First-principles data

Formula	Symmetry	expt.	Functional	Formation energy per atom [eV atom⁻¹]
HoErO2Se	P21/m	-	r²SCAN	-3.48
BaLa2S4	Cmcm	-	r²SCAN+rVV10	-2.49
Mn3TeS8	R-3m	-	r²SCAN+rVV10	-0.54
SrCaMg6	Amm2	-	r²SCAN	-0.01
SrAgTeI	R-3m	-	r²SCAN+rVV10	-1.25
Zn-kapellasite (Cu3Zn(OH)6Cl2)	-	-	r²SCAN+rVV10	-1.06
CsHS6	P-1	-	r²SCAN+rVV10	-0.38
(C6H10N2)(ClO4)2	P-1	-	r²SCAN+rVV10	-0.22
WMn5	F-43m	-	r²SCAN	0.15
Sc3Sb2	Pnma	-	r²SCAN	-0.96
Sr2PdIn2	C2/m	-	r²SCAN	-0.63
K2NaZn2H5C4O14	P21/c	-	r²SCAN+rVV10	-1.59
Cu3Cr4Ti2Se12	C2/c	-	r²SCAN	-0.86
ScNpCl6	C2/m	-	r²SCAN+rVV10	-2.44
Lu(IO3)3	P21/c	Lu(IO3)3 (phase not stated): formation enthalpy -1339 kJ/mol (298.15 K)	r²SCAN	-1.03
CmHP4O12	P-1	-	r²SCAN	-2.46